{"formula": "underdense amorphous InGaZnO4 of density 4.75 g/cm³", "case": "O atom (bonded to 2 In and 1 Ga; to 2 In and 1 Zn without the defect; 2.08 Å from the defect) at an O vacancy (charge +2; the missing O was bonded to 2 In and 1 Ga; nearest metals In at 2.2 Å, Ga at 2.3 Å, Zn at 2.8 Å and In at 3.3 Å)", "xc": "HSE06 on r2SCAN geometries", "remark": "such values missed their lab check; a learned potential made the glass; includes a lasting rearrangement of the glass", "¹⁷O quadrupolar coupling constant C_Q [MHz]": 5.27}